Calculations on Sc4CoCu3 [P4/mmm] (-2.4% biaxial strain in the (001) plane) with LDA yield a density of states within about 0.2 eV of the Fermi level of 0.768 states/eV per atom, a spin polarisation near the Fermi level of 0.04 % and a mean in-plane stress, positive in tension of -3.191 GPa.